Computed values

Q: What does r²SCAN+rVV10 with HSE06 band edges give for vanadium incorporated on the Bi sublattice in Bi2Se2S (R3m) (under growth conditions most conducive to the defect, on the 3a site at (0, 0, 0.2))?
A: The formation energy with the Fermi level at midgap is 0.94 eV.

Task: estimate the r²SCAN result for Ag2GeSeS2(110) (Cmc2_1) (GeSeS termination above Ag, from the bulk band edges).
Answer: electron affinity χ 4.95 eV